Computed values

crystal & space group & case & method & remark & result \\
\hline
ordered In$_{0.25}$Al$_{0.75}$P$_{0.75}$Sb$_{0.25}$ & Pmm2 & - & AM05 & doubtful & effective mass of electrons 0.30 m0 \\
SrMgAgSn2 & I-4m2 & - & r2SCAN+D3(BJ) & - & heat of formation -0.48 eV atom⁻¹ \\
Sn3AsO4F3 & R3 & - & SevenNet-0 (machine-learned potential) & - & lowest optical-branch frequency at the BZ center (negative for an imaginary mode) 49.01 cm-1 \\
MgSe & R3m & +1% axial strain in the [1-100] direction & PET-MAD-S 1.6 (machine-learned potential) & - & strain-induced change in total energy 0.367 meV atom⁻¹; uniaxial tensile stress (negative in compression) 0.473 GPa \\
CdSiN2 & I-42d & at 4 GPa & PBEsol+D3(BJ) & - & calculated electronic band gap 1.86 eV \\
BaZn$_{2}$Al$_{2}$ & P4/mmm & - & HSE06 & - & bulk modulus B 51 GPa \\
Sc3RuGa2Al3 & P-62m & - & AM05 & - & heat of formation -0.65 eV atom⁻¹ \\
VMo$_{2}$W$_{3}$ & P4/mmm & - & r2SCAN+SOC & - & volume per atom 15.3 Å³/atom \\
Cs2Mg2PSb & P4mm & - & vdW-DF-C09 & - & volume per atom 31.4 Å³/atom \\
Zr$_{2}$RuZn & P4/mmm & - & r2SCAN & - & phonon-induced electrical resistivity parallel to the basal plane at 300 K 27.44 micro-ohm cm; phonon contribution to the c-axis resistivity at 300 K 26.31 micro-ohm cm; electron-phonon coupling strength λ 0.257; mean free path l$_{e}$ of conduction electrons at 300 K 9.292 nm \\
MgHfIrGa & F-43m & - & PBEsol & - & bulk modulus B 143 GPa \\
ZrRuNiZn & F-43m & - & MACE-MPA-0 (machine-learned potential) & - & Hill-averaged shear modulus G$_{H}$ 44.98 GPa; isotropic Young's modulus in the Voigt–Reuss–Hill (VRH) scheme 123.5 GPa; C$_{11}$ 187.8 GPa; C$_{12}$ 148.4 GPa; C$_{44}$ 77.39 GPa; ν$_{H}$ 0.373 \\